DFT results

[PET-OMat-S (machine-learned potential)] BiFeTa2O8 (space group Cm): V/N = 13 Å3/atom
[SevenNet-0 (machine-learned potential)] KCrO2 (space group C2/m): Γ-point frequency of the computational cell's topmost phonon branch = 511.4 1/cm
[PET-OMat-S (machine-learned potential)] Co3Pd3Ni2 (space group Pmm2): G_Hill = 71.35 GPa, modulus of elasticity (Hill average) = 185.8 GPa, Hill-averaged Poisson ratio = 0.302, longitudinal wave velocity of the polycrystalline aggregate = 4.999 km/s, transverse elastic wave velocity in the polycrystal = 2.663 km/s, Debye temperature Θ_D from the average sound velocity = 380.1 K
[GGA-PBE] NaCaLaBr6 (space group P312): bulk elastic modulus = 20 GPa
[HSE] Sr3HfZr2O9 (space group P4/mmm): computed band-gap energy = 4.9 eV
[Tersoff (force field)] ordered Si0.5Ge0.5 (space group P3m1), -1.5% (11-20) biaxial strain: ΔE vs. the undeformed cell = 5.862 meV atom⁻¹, avg. in-plane stress (+ = tension) = -3.005 GPa
[WC] TiTaSiGe (space group Pmmm), -2% biaxial strain in the (010) plane: N(E) within ~0.2 eV of E_F = 0.439 states/eV per atom, ΔE vs. the undeformed cell = 16.32 meV atom⁻¹, avg. in-plane stress (+ = tension) = -8.900 GPa
[optB88-vdW] V2W2CN3 (space group Pmm2): V/N = 10 Å3/atom
[HSEsol] TaNb2VO10 (space group Pm), -1% axial strain in the [010] direction: computed band-gap energy = 2.9 eV
[LDA] Pb2ZrSnO6 (space group P4/mmm), at 8 GPa: V/N = 13 Å3/atom
[GGA-PBE] SrHfO2F2 (space group R3m), in the unit cell of BaHfO2F2: mean nearest-neighbour (NN) spacing = 2.254 Å, mean distance d_avg of the 8 nearest atoms from the Sr site = 2.647 Å
[AM05] GeZn3O4 (space group P3m1): V/N = 13 Å3/atom